First-principles data

* RbFe2Te3 (C2221), Co substituting for Fe (Co(Fe)), 1 out of 8: r²SCAN spin polarization around the Fermi energy 10.44 %, net magnetic moment of the simulation cell (spin only) 1.081 Bohr magnetons, largest local spin magnetic moment μ_spin 3.303 Bohr magnetons